With DFT (r2SCAN), we obtain for FeTa3S6 (P6322) a states at Fermi level with spin-orbit coupling of 0.35 per eV per atom and a cohesive energy with spin-orbit coupling of 5.63 eV/atom.